Calculated properties

Calculations on Ge3Hf3N8 (P-6) with r²SCAN yield an electron effective mass of 0.33 m_e. With GGA-PBEsol, we obtain for NbScSr2O6 (Amm2) (biaxial ε∥ = -1.5%, (010) plane) (remark: doubtful) an electron effective mass of 0.83 m_e. Calculations on Ruddlesden–Popper Ti2Sr3O7 (I4/mmm) (biaxial ε∥ = -2%, (001) plane) with AM05 yield an electron effective mass of 0.55 m_e. Calculations on Ba2ZnN2 (I4/mmm) (-1% biaxial strain in the (100) plane) with LDA (remark: doubtful: the gap is so narrow that the bands may be inverted) yield an electron effective mass of 0.83 m_e. With GGA-PBEsol, we obtain for a two-dimensional crystal of Sn3TiS8 an electron effective mass of 0.42 m_e. With GGA-PBE, we obtain for a two-dimensional crystal of InS (uniaxial strain of -0.75% in the sheet plane, transverse to the shortest primitive vector) an electron effective mass of 0.25 m_e. Calculations on Zn5S4Se (I-4m2) (+2.4% biaxial strain in the (001) plane, other dimensions held) with optB88-vdW yield an electron effective mass of 0.14 m_e. Calculations on Sn4S7Se (P3m1) (uniaxially strained by +3% along [0001]) with r2SCAN+D3(BJ) yield an electron effective mass of 0.39 m_e. With GGA-PBE, we obtain for ZnMg2O3 (C2/m) (biaxial ε∥ = -2%, (010) plane) an electron effective mass of 0.30 m_e. Calculations on Sb3AsSe3 (R3m) (+1.2% uniaxial strain along [1-100]) with PBE+D3 (remark: doubtful) yield an electron effective mass of 0.89 m_e. Calculations on GeSiO4 (Pmma) with SCAN yield an electron effective mass of 0.53 m_e. Calculations on SiGe (C2/c) with GGA-PBE (remark: doubtful) yield an electron effective mass of 0.27 m_e. Calculations on HfSn3O8 (Pmmm) with GGA-PBEsol yield an electron effective mass of 0.25 m_e. Calculations on a two-dimensional crystal of MoWSe4 (in the WMoS4 lattice) with GGA-PBEsol yield an electron effective mass of 0.61 m_e. With r²SCAN, we obtain for SnZn4S5 (R3m) an electron effective mass of 0.58 m_e. With GGA-PBEsol, we obtain for Zr2LaKO6 (I-42m) (biaxial ε∥ = +1.5%, (100) plane) (remark: doubtful) an electron effective mass of 1.61 m_e.